Computed values

According to HSE06 hybrid DFT, cubic sodium auride (Fm-3m, #225) has a net moment of 0.00 μB per atom.
At the r2SCAN meta-GGA level, tetragonal Nb4Ti (I4/m, #87) shows an energy of formation of 0.02 eV per atom.
At the r2SCAN meta-GGA level, tetragonal CrMnSi4 (P4/mmm, #123) shows a net moment of 0.16 μB per atom.
At the HSE06 hybrid DFT level, monoclinic Mo2S4Se2Si (P21/m, #11) shows a theoretical least direct gap of 0.89 eV.
At the r²SCAN+U level, hexagonal Cu3O19Pa7 (P63/m, #176) shows a bulk modulus of 140 GPa.
According to r2SCAN meta-GGA, cubic Al3In2Nd3O12 (Ia-3d, #230) has an energy of formation of -3.14 eV per atom.
At the r²SCAN+U level, hexagonal MgMo3O8Sr (P63mc, #186) shows an energy of formation of -2.22 eV per atom.
At the r2SCAN meta-GGA level, hexagonal GaN3Zr4 (P63/mmc, #194) shows a resistivity at 300 K of a square wire 8 nm wide in r2SCAN, with any correction for spin-orbit coupling of 67.8 μΩ cm, a Drude lifetime of the electrons at 300 K in r2SCAN, with any correction for spin-orbit coupling of 12.0 fs, a phonon-limited resistivity at 77 K by Ziman's formula in r2SCAN, with any correction for spin-orbit coupling of 4.98 μΩ cm, a plasma energy in r2SCAN, with any correction for spin-orbit coupling of 2.90 eV, a rise of the phonon-limited resistivity with temperature at 300 K in r2SCAN, with any correction for spin-orbit coupling of 0.426 % per K and a ratio of the highest to the lowest resistivity by direction in r2SCAN, with any correction for spin-orbit coupling of 1.03.
According to r2SCAN meta-GGA, tetragonal HfLuN2 (P4/mmm, #123) has a theoretical band gap of 0.00 eV.
According to HSEsol, of the electrons alone, at long wavelengths, orthorhombic Ag2SeSiTe2 (Cmc21, #36) has a birefringence of 0.177 and a refractive index of 2.938.
At the r2SCAN meta-GGA level, cubic thorium(IV) phosphide (I-43d, #220) (temperature: 300) shows a lattice thermal conductivity in its best direction at 300 K by the Boltzmann equation in r2SCAN of 4.46 W/(m K), a mean lattice thermal conductivity with one isotope of each element at 300 K by the Boltzmann equation in r2SCAN of 4.46 W/(m K), a share of the heat-carrying phonons' scattering that is by four-phonon collisions at 300 K by the Boltzmann equation in r2SCAN of 4.5 %, a free path beyond which half of the heat is carried at 300 K by the Boltzmann equation in r2SCAN of 36.6 nm, a lattice thermal conductivity along a at 300 K by the Boltzmann equation in r2SCAN of 4.46 W/(m K) and a lattice thermal conductivity along b at 300 K by the Boltzmann equation in r2SCAN of 4.46 W/(m K).
According to HSE06 hybrid DFT, monoclinic Li3Lu4Na3O9 (P21/m, #11) has an energy above competing phases of 29 meV/atom.
According to r²SCAN's bands fitted to HSE06's (with spin-orbit coupling), orthorhombic AsHgP (Pna21, #33) (temperature: 600, bands: hse06, carriers: holes, doping: 19) has a band gap of the bands used, in HSE06 with spin-orbit coupling of 1.27 eV.
At the r²SCAN+rVV10 level, orthorhombic AsScSe3 (Pnma, #62) (temperature: 300) shows a lattice thermal conductivity along c at 300 K by the Boltzmann equation in r2SCAN of 1.59 W/(m K).
At the HSE06 hybrid DFT level, NH4AlGeO4 (I-4) shows a theoretical band gap of 6.00 eV.
At the r2SCAN meta-GGA level, monoclinic lithium oxalate (P21/c, #14) shows a density of 2.27 g/cm³, an energy above competing phases of 65 meV/atom and a cohesive energy of 5.43 eV/atom.
According to Boltzmann equation in r²SCAN+rVV10, with B's mass set to 69.7, cristobalite-type BPO4 (I-4) (temperature: 300, mass of: B, mass: 69.7) has a share of the lattice thermal conductivity that is tunnelling between modes at 300 K by the Boltzmann equation in r2SCAN, with one element's mass changed of 0.27 %, a share of the heat-carrying phonons' scattering that is by four-phonon collisions at 300 K by the Boltzmann equation in r2SCAN, with one element's mass changed of 7.1 %, a free path beyond which half of the heat is carried at 300 K by the Boltzmann equation in r2SCAN, with one element's mass changed of 72.7 nm, a lattice thermal conductivity along a at 300 K by the Boltzmann equation in r2SCAN, with one element's mass changed of 52.41 W/(m K), a lattice thermal conductivity along b at 300 K by the Boltzmann equation in r2SCAN, with one element's mass changed of 52.41 W/(m K) and a lattice thermal conductivity along c at 300 K by the Boltzmann equation in r2SCAN, with one element's mass changed of 41.50 W/(m K).
At the r2SCAN meta-GGA level, rhombohedral As6CrSi12 (R-3, #148) (spin-unpolarized) shows a volume of 21.5 Å³ per atom.
According to r2SCAN meta-GGA, a (11-24)-oriented hexagonal AsKZn surface (P63/mmc, #194) has an ionization potential of 3.78 eV.
According to r²SCAN+rVV10, a (10-1)-oriented monoclinic Hf3S6Sr surface (C2/m, #12) has a surface energy of 0.63 J/m².
At the HSE06 hybrid DFT level, monoclinic F4InO2Ta (P21/c, #14) shows a theoretical least direct gap of 2.58 eV, a theoretical band gap with spin-orbit coupling of 2.58 eV, a density of 5.58 g/cm³ and an energy above competing phases of 90 meV/atom.
According to Boltzmann equation in the hybrid HSE06, hexagonal barium nickelate (P63cm, #185) (temperature: 300) has a lattice thermal conductivity in its worst direction at 300 K by the Boltzmann equation in HSE06 of 2.27 W/(m K), a ratio of the best direction's lattice thermal conductivity to the worst's at 300 K by the Boltzmann equation in HSE06 of 15.55, a mean width of the phonons, as a share of their frequency, at 300 K by the Boltzmann equation in HSE06 of 1.41 % and a share of the lattice thermal conductivity that is tunnelling between modes at 300 K by the Boltzmann equation in HSE06 of 6.51 %.
According to r2SCAN meta-GGA, a (110)-oriented rutile osmium dioxide surface has a work function of 5.05 eV.
At the r²SCAN+rVV10 level, Sc2NiCu (Fm-3m) shows a theoretical band gap of 0.00 eV.
At the a learned potential, Reuss's bound at 300 K, on a structure that the potential relaxed and DFT didn't level, rhombohedral B4NSc2Ti (R-3m, #166) shows a Reuss bulk modulus at 300 K by a learned potential of 211.5 GPa.
According to r2SCAN meta-GGA, a (111)-oriented type-I clathrate Ba4Cu3Si20 surface has a surface energy of 0.89 J/m².
According to r2SCAN meta-GGA, tetragonal vanadia (P4/n, #85) has a net moment of 0.00 μB per atom.
According to r2SCAN meta-GGA, orthorhombic Ge2MnO6 (Pnnm, #58) has a volume of 9.3 Å³ per atom.
At the r²SCAN+rVV10 level, the (221) surface of Tl3AsS3 (P213) shows a surface energy of 0.36 J/m².
At the r2SCAN meta-GGA level, tetragonal CdMg2S4Zn (I-42m, #121) shows a density of 3.29 g/cm³, an energy above competing phases of 20 meV/atom and a cohesive energy of 3.48 eV/atom.
According to isotropic Eliashberg theory in r²SCAN, orthorhombic N4Ti6Zn (Cmcm, #63) has a superconducting temperature by isotropic Eliashberg theory in r2SCAN of 0.6 K.
At the r2SCAN meta-GGA level, rhombohedral Al9Ga6Ho2Mg3 (R-3m, #166) shows a volume of 18.0 Å³ per atom.